Formula & Space group & Method & Remark & Highest zone-center phonon [cm⁻¹] \\
\hline
Na3AgAu2Se3 & Pnma & r²SCANh & without LO-TO splitting & 244 \\
LiAl(CN$_{2}$)$_{2}$ & I-42d & B3LYP & without LO-TO splitting & 2314 \\
Li3LaTi2Ta2O12 & Pn-3 & hybrid DFT (HSE06) & without LO-TO splitting & 879 \\
Hf$_{2}$(CN$_{2}$)F$_{6}$ & Cmmm & r²SCANh & without LO-TO splitting & 2276 \\
TiTaO3N & P212121 & r²SCANh & without LO-TO splitting & 855 \\
AlSnPO$_{6}$ & P312 & DFT (r2SCAN) & without LO-TO splitting & 811 \\
Ba$_{6}$Sr$_{4}$Mg$_{2}$Ga$_{2}$OsTa$_{2}$W$_{3}$O$_{30}$ & P3m1 & r²SCAN+U & without LO-TO splitting & 862 \\
CdGaAlSiAs$_{4}$ & P-42$_{1}$m & r²SCANh & without LO-TO splitting & 412 \\
Ga$_{5}$Al$_{3}$As$_{8}$ & P-4 & HSEsol & without LO-TO splitting & 378 \\
strontium pyrotantalate & Fd-3m & PBE0 & without LO-TO splitting & 878 \\
palmierite-type strontium orthovanadate & - & hybrid DFT (HSE06) & without LO-TO splitting & 926 \\
Tl2BaO4 & P21/m & r²SCANh & without LO-TO splitting & 485 \\
CaCu$_{2}$SnGeTe$_{4}$ & P1 & r²SCAN+rVV10 & without LO-TO splitting & 194 \\
LiCu3Ti2O6 & P63/mcm & r²SCAN+U & without LO-TO splitting & 772 \\
silver niobate & R3c & r²SCAN+rVV10 & without LO-TO splitting & 896 \\
sodium niobate & P-31c & r²SCANh & without LO-TO splitting & 764 \\